Computed values

r2SCAN+rVV10 shifted to the HSE06 gap gives C6H9NO4 (#19) an onset of direct absorption at 1 per μm of 6.20 eV, a computed onset above band gap of 0.11 eV, an onset of direct absorption at 10 per μm of 6.65 eV, a direct absorption at 589 nm of 0.00 per μm and an efficiency of an ideal solar cell 0.5 μm thick by direct absorption of 0.0 %.
r2SCAN meta-GGA gives Cs2RbGa9 (#119) a distance to the next valence band of 0.44 eV.
r2SCAN meta-GGA gives ScMgAu2Al2 (#164) an interband ε2 (0.5 eV) of 55, an interband ε2 (0.75 eV) of 29, an interband ε2 (1 eV) of 15, an interband ε2 (1.25 eV) of 13, an interband ε2 (1.5 eV) of 17 and an interband ε2 (2 eV) of 16.
r2SCAN+rVV10 predicts that InAlI4 (P21/m) has a mean Bader basin volume (In) of 32.9 Å³, a mean Bader basin volume (Al) of 6.7 Å³ and a mean Bader basin volume (I) of 50.8 Å³.
r2SCAN meta-GGA gives Sc4Pd5Zn (#123) a unscreened plasma energy of free electrons of 5.34 eV, a least unscreened plasma energy over polarisations of 4.34 eV, a lowest plasmon of 10.67 eV, a plasmonic quality −ε1/ε2 at 633 nm of 0.41, a sunlight absorbed by an opaque piece of 38 % and a daylight through a 10 nm film of 45 %.
r2SCAN meta-GGA gives CoAuSe2 (#11) a states at Fermi level with spin-orbit coupling of 0.09 per eV per atom.
r2SCAN+rVV10 gives LaAuS2 (#7) a distance to the next valence band of 0.49 eV.
r2SCAN meta-GGA predicts that Sc3NiRh2 (#123) has an interband ε2 (3 eV) of 7.8 and an interband ε2 (5 eV) of 12.
r2SCAN meta-GGA gives Ti8ON7 (Fm-3m) an electrons per atom (filled shells, Ti 3d) of 2.5, a band centre from the Fermi level (filled shells, Ti 3d) of -3.98 eV, an electrons per atom (filled shells, O 2p) of 5.0, a band centre from the Fermi level (filled shells, O 2p) of -6.75 eV, an electrons per atom (filled shells, N 2p) of 4.2 and a band centre from the Fermi level (filled shells, N 2p) of -5.66 eV.
r2SCAN+rVV10 predicts that CsRbCuBr4 (#11) has an electron density of states mass of 2.3 m_e, an effective density of conduction states at 300 K of 8.7e+19 per cm³, a distance to the next conduction band of its spin of 0.01 eV, a hole mass of 1.3 m_e, a hole density of states mass of 3.1 m_e and an effective density of valence states at 300 K of 1.4e+20 per cm³.
r2SCAN+rVV10 predicts that Rb3Ac2NpS6 (C2/m) has an electron mass (along b) of 0.58 m_e, an electron mass (at 6° from the normal to the bc plane) of 0.61 m_e and an electron mass (at 6° from c) of 0.70 m_e.
r2SCAN meta-GGA predicts that Sc3PdPt2In3 (#189) has a mean Bader basin volume (Sc) of 11.3 Å³, a mean Bader basin volume (Pd) of 21.4 Å³, a mean Bader basin volume (Pt) of 27.6 Å³ and a mean Bader basin volume (In) of 21.0 Å³.